DFT results

| Formula | Space group | Case | Theory | Result |
|---|---|---|---|---|
| Fe4CoNi3 | P4mm | +3% biaxial strain in the (100) plane | LAK | N(E) within ~0.2 eV of EF 0.687 states/eV per atom; spin polarization near EF -66.16 %; largest single-site spin moment (m_max) 2.941 μ_B |
| NiLiAs | F-43m | - | HSE06 hybrid DFT | calculated VBM–CBM gap 0.0 eV |
| CHP5O3 | Cc | - | rVV10 | arithmetic mean of the Voigt and Reuss shear moduli 15.88 GPa; E_Hill 41.37 GPa; ν_VRH 0.302 |
| Co3 Pd5 | P4/mmm, tetragonal | - | TM | magnetization M 0.9 μB/atom |
| S1 Sb4 Sc5 | I4/m, tetragonal | - | HSEsol | N(E) within ~0.2 eV of EF 0.209 states/eV per atom |
| BaP2O4H4 | Ccce | +1% uniaxial strain along [001], other dimensions held | r2SCAN+D4 | calculated minimum direct band gap 5.704 eV |
| Cr1 Nb8 | I4/mmm, tetragonal | - | GFN1-xTB (tight binding) | lowest Γ-point phonon frequency excluding acoustic modes (imaginary reported as negative) 67.67 1/cm |
| Co1 Mo1 Ru1 | P63/mmc, hexagonal | uniaxially strained by +2.25% along [1-100] | r2SCAN meta-GGA | mean transverse normal strain -0.612 % |